First-principles data

1. Ba₆Mo₃TeO₁₈ (space group R3): HSE06 hybrid DFT theoretical band gap 4.41 eV
2. Sr₁₅Ni₁₆ZrO₄₈ (space group P1): r²SCAN+U shear modulus 38 GPa, Young's modulus 100 GPa
3. Y₂MnCo₂ (space group Cmce): r2SCAN meta-GGA largest atomic moment 3.60 μB, magnetisation 0.67 T, size of the spin polarisation at Fermi level 33 %, lead of parallel spins over the best other order 23 meV per magnetic atom
4. La₃AuN (space group Pnma), (001)-oriented surface: r2SCAN meta-GGA surface energy 0.89 J/m2